First-principles data

SnSi₅C₃Ge₃ in Pmm2, P_C (site 1 of 3), site fraction 1/12
functional: r²SCAN
D(E) averaged from about 0.4 eV below to about 0.4 eV above E_F: 0.096 states/eV per atom

Cd2Zn2Se3Te in Pm
functional: CAM-B3LYP
computed largest gap near E_F: 4.034 eV
computed energy gap between occupied and unoccupied states: 4.034 eV

AlOCl in Pca2₁, two-dimensional (2D) nanosheet, 1 layer thick
functional: HSE06+D3
computed direct gap E_g,dir: 5.896 eV

Zr₂PS₂ in R3̄m, two-dimensional (2D) nanosheet, 1 layer thick
functional: r²SCAN
computed band gap E_g: 0.0 eV